Computed values

[DFT-r2SCAN] TaCo in Pnma: bulk modulus B0 = 210 GPa
[DFT-r2SCAN] MnNi in I41/amd: bulk modulus B0 = 146 GPa
[DFT-r2SCAN] Ga2BeO4 in Cc, monoclinic: bulk modulus B0 = 147 GPa
[r2SCAN+U] MnNaCsAs2O6 in P21/c, monoclinic: bulk modulus B0 = 29 GPa
[DFT-r2SCAN] Sn2Ti10C9 in R-3m, rhombohedral: bulk modulus B0 = 188 GPa
[DFT-r2SCAN] AlIn4Nb2 in P4/mbm, tetragonal: bulk modulus B0 = 104 GPa
[DFT-r2SCAN] Tm2SiO5 in P21/c, monoclinic: bulk modulus B0 = 116 GPa
[DFT-r2SCAN] ThSiC2 in I-42d, tetragonal: bulk modulus B0 = 167 GPa
[DFT-r2SCAN] Cu4Ge in I4/m, tetragonal: bulk modulus B0 = 148 GPa
[r2SCAN+rVV10] Zn3Ba5O in P4/nmm, tetragonal: bulk modulus B0 = 23 GPa
[DFT-r2SCAN] Nb2AgSe4 in Cm, monoclinic: bulk modulus B0 = 53 GPa
[r2SCAN+rVV10] SiS2 in P21/c: bulk modulus B0 = 19 GPa